First-principles data

A Hf atom (in C6H18HfN3; bonded to 3 N, and to 2 O of the surface) of the adsorbed product of the step O-H* + HfCp(NMe2)3 → O-Hf(NMe2)3* + CpH on α-cristobalite SiO2(101) with 4.9 single silanols per nm² (coverage 0.61 per nm²) was studied in PBEsol ΔSCF on r2SCAN+rVV10 geometries (remark: its lab check passed, but had no case like this; its calibration, in a metal, may not carry over; the product may have lower forms; less sure for a transition metal in a compound), where its Hf 4f7/2 binding energy (referenced to the vacuum level of the adsorbate-free surface, calibrated to one measured line) equals 20.72 eV.
Within scalar-relativistic ωB97M-V, an isolated system of one neutral lithium atom and one neutral carbon atom (lowest-energy state found, with respect to the isolated atoms) (remark: not checked against measurements) is found to have a potential energy of interaction with the atoms 0.6 Å apart of 35.98 eV, a potential energy of interaction with the atoms 0.7 Å apart of 23.07 eV, a potential energy of interaction with the atoms 0.8 Å apart of 15.58 eV, a potential energy of interaction with the atoms 0.9 Å apart of 10.63 eV, a potential energy of interaction with the atoms 1 Å apart of 7.052 eV and a potential energy of interaction with the atoms 1.1 Å apart of 4.427 eV.
Within DFT-r2SCAN, Hf0.5Zr0.5O2:(Lu,Ta) in the polar Pca2₁ phase, on 3.12% and 3.12% of cation sites respectively (zero stress, one Hf15Zr15LuTaO64 SQS supercell, best unconstrained minimum-energy path found for switching 32 f.u.) (remark: not checked against measurements) is found to have a polarisation switching barrier of 54.6 meV per formula unit.
Within ωB97M-V//ωB97X-D3(BJ), the Hf(SiCl3)Cl2⁺ (rearranged) + Cl + 2e⁻ channel in the electron ionization of gas-phase Hf(SiCl3)Cl3 (remark: not checked against measurements) is found to have a thermodynamic threshold (T = 0 K) of 11.48 eV.
A Hf atom (bonded to 4 N, and to 2 F of the surface) of intact adsorbed Hf(NMe2)4 on F-terminated m-HfO2(-111) (18.3 F nm⁻²) (adsorbed at a surface density of 0.76 × 10¹⁴ per cm²) was studied in r2SCAN on r2SCAN+rVV10 geometries (remark: the surface is metastable, as it has a lower form; a bond of the surface opens), where its initial-state Bader charge of Hf (no core hole) equals 2.41 e, its Hf Bader charge (core-hole state, incl. hole charge) equals 2.41 e and its Bader electrons gained by the adsorbate upon core-hole creation (overestimates the charge transfer) equals 0.19.
Within HSE06 on r2SCAN geometries, an O atom (bonded to 1 Ga and 2 Zn; 3.27 Å from the defect) at an O vacancy holding one H (charge -1; as H on metal; the missing O was bonded to 1 In, 1 Ga and 1 Zn; nearest metals Zn at 1.5 Å, Ga at 1.6 Å, In at 2.4 Å, Ga at 3.1 Å and Zn at 3.3 Å) in amorphous multicomponent oxide with In, Ga and Zn cations in a mole ratio of 1:3:2 (remark: such values missed their lab check; a learned potential made the glass; the structure isn't a minimum in HSE06; metals trap two of the electrons, and in HSE06 such forms are almost never as stable as charge +1; the sign means little, as η is near 1) is found to have a NQCC C_Q for ¹⁷O of -3.70 MHz.
An O atom (in a molecule with no bond to the surface; bonded to H and C; donating an H bond to O) of intact adsorbed CF3COOH on a-Al2O3 (7.2 OH/nm²) (adsorbed at a surface density of 0.90 × 10¹⁴ per cm²) was studied in r2SCAN+rVV10 (remark: one small patch, and a learned potential made the glass; the surface is metastable, as it has a lower form; at best metastable, as a reacted form is lower), where its O-H bond distance equals 1.12 angstrom, its O-C bond distance equals 1.27 angstrom, its H···A contact length of the donated hydrogen bond (A = O) equals 1.30 angstrom and its z − z(top heavy atom of the adsorbate-free surface) equals 0.8 angstrom.
Within optB88-vdW//rev-vdW-DF2, 1,3-CHD(ads) on Mo(321) (chd: 1,3-cyclohexadiene) (remark: the same calculation in rev-vdW-DF2 missed its lab check on binding energies) is found to have a Gibbs adsorption energy within the harmonic approximation at 200 °C and 10 Pa of -1.56 eV, a Gibbs adsorption energy within the harmonic approximation at 300 °C and 10 Pa of -1.29 eV and a Gibbs adsorption energy within the harmonic approximation at 400 °C and 10 Pa of -1.02 eV.
Within DFT-r2SCAN, V_N near the Si4O5N2/Si(001) interface (1.7 Å deep in the a-Si4O5N2 layer measured from interface 1, bonded to 3 Si) (remark: one site in one model; not converged with the cell's size; the same calculation in HSE06 missed its lab check) is found to have a defect level (+1/-1) above E_V of silicon of 0.46 eV.
Within PBEsol ΔSCF on r2SCAN+rVV10 geometries, an O atom (bonded to C; one of 3 alike) of intact adsorbed dicobalt hexacarbonyl tert-butylacetylene on bare (110) face of RuAl (adsorbed at a surface density of 1.00 × 10¹⁴ per cm²) (remark: its lab check passed, but had no case like this; at best metastable, as a reacted form is lower) is found to have an E_B(O 1s) (E_F = 0, calibrated to one experimental line) of 532.86 eV.
Within r2SCAN-D4//ωB97X-D3(BJ), the gas-phase dissociative electron attachment e⁻ + BBr3(NCMe) → BBr3⁻ + MeCN (NCMe: acetonitrile) (remark: not checked against measurements) is found to have a thermodynamic threshold (T = 0 K) of -0.54 eV.
ScRu3C (space group Pm-3m) (r2SCAN structure) was studied in DFT-PBEsol, where its ρ₀λ product (constant mean free path approximation) equals 12.3 ×10⁻¹⁶ Ω m².
an extra Ga atom in borosilicate glass with four B to 15 Si (charge state q = +1, arithmetic mean over cells) was studied in DFT-r2SCAN (remark: the glass is a bond-switching model), where its QTAIM charge of Ga at the start of migration equals 0.88 e, its net magnetic moment (spin) before the hop equals 0 μ_B, its NN distance of Ga (initial state, IS, of the migration path) equals 2.50 angstrom and its network deformation energy of the glass in the initial configuration of the diffusion hop equals 0.31 eV.
Within r2SCAN molecular dynamics, one impact of a neutral 42 eV Ar atom on (0001) surface of graphite (incidence along the surface normal, impact parameters of 0.08 Å and 1.36 Å with respect to two first-layer C atoms, surface temperature 0 K, depth counted downward from the top host atom) (remark: one trajectory, not a mean) is found to have a depth z of the projectile 50 fs into the simulation of -0.17 angstrom, a depth z of the projectile 83 fs into the simulation of -0.71 angstrom, a depth z of the projectile 96.4 fs into the simulation of -1.38 angstrom, a depth z of the projectile 107.9 fs into the simulation of -2.03 angstrom, a depth z of the projectile 118.8 fs into the simulation of -2.64 angstrom and a depth z of the projectile 130.6 fs into the simulation of -3.31 angstrom.
adsorbed TiCl4 on the Al-terminated γ-TiAl(110) surface was studied in detailed balance with unit sticking on rev-vdW-DF2 (remark: this method missed its lab check on binding energies), where its log10 of the rate constant for desorption in s⁻¹ at 200 °C equals -7.9, its log10 of the rate constant for desorption in s⁻¹ at 300 °C equals -3.6 and its log10 of the rate constant for desorption in s⁻¹ at 400 °C equals -0.5.
Within HSE06 on r2SCAN geometries, an O atom (neighbours In at 2.10 Å (which has 6 O), In at 2.11 Å (6 O), Zn at 2.20 Å (4 O), Zn at 2.22 Å (4 O); 2.58 Å from the defect) at interstitial H (charge -1; as H on metal; nearest metals Zn at 1.7 Å, Zn at 1.8 Å, Zn at 1.9 Å, In at 3.3 Å and In at 3.3 Å) in amorphous In-Ga-Zn oxide (In:Ga:Zn = 5:1:3) (remark: such values missed their lab check; a learned potential made the glass; usually not the lowest form at this charge; the sign means little, as η is near 1) is found to have a NQCC C_Q for ¹⁷O of -4.12 MHz and a η (EFG) of 0.90.
an As dangling bond (backed by one As, one Ga and one In) near the interface of Al2O3 on As-terminated In0.5Ga0.5As(001) (1.4 Å into the In0.5Ga0.5As from interface 2, the lower As-terminated (001) face of In0.5Ga0.5As against Al2O3, total charge 0, reaction: among the atoms of As• + HF, a step that breaks As-H and forms As-H) was studied in DFT-r2SCAN (remark: one path at one site in one model; the products have a lower arrangement; not checked against measurements), where its energy change of the reaction (products minus reactants) equals -0.09 eV.
one N atom filling a single Ni vacancy 1.4 Å beneath the Al-terminated (100) facet of NiAl (nitrogen relaxes away from the ideal site) was studied in RPBE on rescaled rev-vdW-DF2 geometries (remark: the same calculation in rev-vdW-DF2 missed its lab check on pure metals; the clean slab may be magnetic), where its N_Ni defect formation energy with chemical potentials from gas-phase NH3 minus 3/2 H2 for N and the ferromagnetic elemental solid for Ni equals 0.27 eV.
Within r2SCAN+rVV10, polar orthorhombic (Pca21) HfO2 with Sr on 6.25% of the cation sites and compensating vacancies on 3.12% of the O sites, with the dopants filling adjacent cation planes in turn, normal to the polar phase's b axis (stress-free, Hf30Sr2O62 cell, single domain, axis 1 the long one and 3 along the polarization as counted from fluorite) is found to have a clamped-ion piezoelectric constant e33 of 0.53 C m⁻², an ion-relaxation contribution to e33 of -1.72 C m⁻² and an elastic constant C33 without internal-strain relaxation of 433 GPa.
Within r2SCAN-D4//ωB97X-D3(BJ), an intermediate of the gas-phase silylation Pt(CH3)2(cod) + SiH4 → Pt(SiH3)(CH3)(cod) + CH4 (singlet, whose only reacting bonds are the old Pt-C and the new Pt-Si; cod: 1,5-cyclooctadiene) (remark: not checked against measurements) is found to have an enthalpy at 298 K with respect to the infinitely separated reactants of 9.7 kJ mol⁻¹.
Within r2SCAN+rVV10//rev-vdW-DF2, CH2CHCHCHO on Ru(0001) (remark: the same calculation in rev-vdW-DF2 missed its lab check) is found to have an E_f [CH4(g)/H2O(g)/H2(g) reference] of 3.06 eV.
The reaction Zn(C2H5)* + Cl* + C2H6(g) → Zn(C2H5)2* + HCl(g) at a top Zn atom (originally bonded to 4 Cl) on delta-ZnCl2 (100) (periodic surface cell, 1.82 nm² in area) was studied in r2SCAN+rVV10 (remark: not checked against measurements; a state may be metastable), where its reaction energy for uptake of the ligand equals 2.22 eV.
the gas-phase ion-pair formation e⁻ + YCl3(PH3) → YCl2(PH3)⁺ + Cl⁻ + e⁻ was studied in CCSD(T)//ωB97X-D3(BJ) (remark: not checked against measurements), where its thermodynamic threshold (T = 0 K) equals 7.81 eV.
Within r2SCAN+rVV10, the reaction AlMe2(OiPr) → C5H12AlO* + H* (by C-H scission, with the H going to the surface's N; AlMe2(OiPr) = isopropoxodimethylaluminium) on bare (100) face of TiN (1.16 nm² of surface per supercell) is found to have a product-state length of the newly formed H–N bond of 1.03 angstrom.
Within HSE06 ΔSCF on r2SCAN+rVV10 geometries, a surface Si atom (bonded to 3 Si, and to N of the adsorbate; 0.4 Å below the adsorbate-free surface's top heavy atom) beside intact adsorbed HNEtMe on bare Si(100), with buckled dimers (p(2×2)) (coverage 0.85 per nm²) is found to have a Si 2p3/2 binding energy (referenced to the vacuum level of the adsorbate-free surface, calibrated to one measured line) of 105.01 eV and a ΔBE(Si 2p3/2) vs. the substrate peak of 0.72 eV.
Within DFT-r2SCAN, Gd-doped rocksalt Al0.83Sc0.17N with 16.7% of the cation sites substituted (0 GPa, Al32Sc8Gd8N48 quasirandom supercell, single configuration) (remark: not checked against measurements) is found to have an a lattice parameter of 4.346 angstrom.
an unsupported (100) thin film of brookite-phase TiO2 with 3 cation layers (indices in the a, b, c = 9.2, 5.4, 5.1 Å setting, adsorbate-free) was studied in r2SCAN+rVV10 (remark: not checked against measurements), where its surface stress along the 5.12 Å cell edge (tensile positive) equals -3.79 N/m, its tension-positive surface stress at right angles to the cell's 5.12 Å side equals -1.29 N/m and its magnitude of the surface shear stress along the 5.12 Å cell edge equals 0.00 N/m.
the gas-phase dissociative electron attachment e⁻ + SiPhF2 → SiF2 + Ph⁻ was studied in PBE0-D3(BJ)//ωB97X-D3(BJ) (remark: not checked against measurements), where its thermodynamic threshold (T = 0 K) equals 1.40 eV.
Within r2SCAN+rVV10, RuO4 adsorbate on a clean bixbyite In2O3(111) slab (intact molecule, surface coverage 0.56 nm^-2) (remark: the gap nearly closes, so it's sensitive to the cell and method) is found to have a d_min(O_ads-In_surf) of 2.35 angstrom, a d_min(Ru_ads-O_surf) of 2.33 angstrom and a largest adsorption-induced change in Ru-O bond length of 0.050 angstrom.
Within ωB97M-V//ωB97X-D3(BJ), gaseous SeI3 (name: selenium triiodide) is found to have an energy change of the cation on relaxation from the neutral geometry of -0.78 eV and an energy of the relaxed anion relative to the anion at the neutral geometry of -0.77 eV.
A Si atom (bonded to 4 Si at 2.33 to 2.38 Å; 3.8 Å from the defect's centre; 8.5 Å into the Si from the interface) at a Si vacancy (charge -1; spin moment 1 μB; 6.7 Å into the Si from the interface) in a stack of SiO2 film on the Si(110) substrate was studied in DFT-HSE06 (remark: one small model of the interface), where its IAO atomic charge of silicon in the electronic ground state equals -0.02 e.
Within PBE0-D3(BJ), the gas-phase reaction HCHO → CO + H2 (remark: not checked against measurements) is found to have a heat of reaction, ΔH, at 298 K of 31.3 kJ mol⁻¹ and a Δ_rS(298 K, 1 bar) of 109 J/(mol K).